{"formula": "WSeS", "sg": "P-3m1", "xc": "r2SCAN+D4", "total magnetic moment per atom [μ_B/atom]": 0.00}
{"formula": "AlCdSbSe", "sg": "R3m", "case": "neutral selenium vacancy, Se-rich", "xc": "r2SCANh", "formation energy E_f [eV]": 3.54}
{"formula": "Ni7PtSi8", "sg": "P-1", "case": "hydrogen in an interstitial position", "xc": "r²SCAN", "binding energy (BE) of one additional H atom [eV]": -1.01, "change in cell volume induced by one extra hydrogen atom [Å3]": 2.6, "total magnetic moment of the cell with one extra H atom relative to the pristine cell [Bohr magnetons]": 0.00}
{"formula": "Ga2SiTe", "sg": "I-42d", "xc": "r²SCAN", "r2SCAN-calculated ε_inf": 12.23}
{"formula": "Zn2GeTe4", "sg": "I-4", "case": "neutral Te vacancy, Te-rich", "xc": "r2SCAN+rVV10", "formation energy E_f [eV]": 1.77}
{"formula": "MgGa2GeN4", "sg": "I-42m", "xc": "r²SCAN", "V/N [A^3/atom]": 11.5}
{"formula": "CoSi15Zr48", "sg": "P1", "xc": "LDA", "bulk modulus [GPa]": 127}
{"formula": "O2Ti-II", "sg": "Pbcn", "xc": "r²SCAN", "energy of the self-trapped electron level below the conduction band edge [eV]": 0.79, "electron self-trapping energy [eV]": 0.24, "depth of the self-trapped electron level on Ti [eV]": 0.79}
{"formula": "O6TiZr2", "sg": "P21/c", "xc": "r²SCAN", "bulk modulus [GPa]": 138}
{"formula": "Ca2Fe7O11", "sg": "C2/m", "xc": "HSE06", "calculated lowest direct bandgap [eV]": 1.05}
{"formula": "Al4Fe3Mn", "sg": "P4/mmm", "xc": "r²SCAN", "ρ_calc [g/cm^3]": 5.34, "decomposition energy (negative if stable) [meV atom⁻¹]": 27, "atomisation energy per atom [eV/atom]": 4.19}
{"formula": "Fe7Ge3", "sg": "C2/m", "xc": "r²SCAN", "enthalpy of formation [eV/atom]": -0.01}
{"formula": "In5MgZr2", "sg": "Pbam", "xc": "r²SCAN", "rigidity modulus [GPa]": 40, "Young's modulus of elasticity [GPa]": 103}
{"formula": "Ag2Y", "sg": "I4/mmm", "xc": "r²SCAN", "bulk modulus [GPa]": 82}
{"formula": "ordered AgIn0.125Ga0.875O2(111) slab", "sg": "P1", "xc": "r²SCAN", "remark": "may be polar", "surface energy [J/m²]": 0.94}
{"formula": "Ge4Hf3Ni4(001) slab", "sg": "Immm", "xc": "RPA, on RPBE's structures", "ΔE_H* (RPA) [eV]": -0.82, "adsorption energy of CO in the random phase approximation [eV]": -1.97, "E_ads(H) − E_ads(CO) (RPA) [eV]": 1.15}
{"formula": "Gd3YO6", "sg": "R-3", "xc": "HSE06", "calculated lowest direct bandgap [eV]": 5.52, "ρ_calc [g/cm^3]": 7.01, "decomposition energy (negative if stable) [meV atom⁻¹]": 13}
{"formula": "NiPZr4", "sg": "P4/mcc", "xc": "GGA-PBEsol", "bulk modulus [GPa]": 137}
{"formula": "Cu3Ir", "sg": "Pnma", "xc": "r²SCAN", "degree of elongation of the equilibrium particle shape": 1.05, "degree of flatness of the equilibrium particle shape": 1.03, "percentage of total facet area from the dominant form in the equilibrium morphology [%]": 22, "weighted surface energy γ̄ (Wulff shape) [J/m²]": 1.999, "energy of formation for a particle 5 nanometres in size [eV/atom]": 0.227, "Wulff shape sphericity Ψ": 0.95}
{"formula": "Ba7Sr8MoO16", "sg": "C2/m", "xc": "r²SCAN", "enthalpy of formation [eV/atom]": -2.69}
{"formula": "zinc blende GaP", "xc": "Slack's formula on r2SCAN's elastic constants", "lattice thermal conductivity at 300 K from the Slack model [W m-1 K-1]": 43.1, "expt.": "thermal conductivity 77 W/(m K) (zincblende, 298 K)"}
{"formula": "As4Li5", "sg": "C2/m", "case": "nickel in an interstitial position", "xc": "r²SCAN", "binding energy (BE) of one additional Ni atom [eV]": -0.12, "change in cell volume induced by one extra nickel atom [Å3]": 2.7, "total magnetic moment of the cell with one extra Ni atom relative to the pristine cell [Bohr magnetons]": 0.00}
{"formula": "Pt2YZn3(11-20) slab", "sg": "P6/mmm", "xc": "r²SCAN", "surface energy [J/m²]": 1.41}
{"formula": "AgC2N3", "sg": "P3121", "xc": "r2SCAN+rVV10", "ρ_calc [g/cm^3]": 3.60, "decomposition energy (negative if stable) [meV atom⁻¹]": 411, "atomisation energy per atom [eV/atom]": 5.11}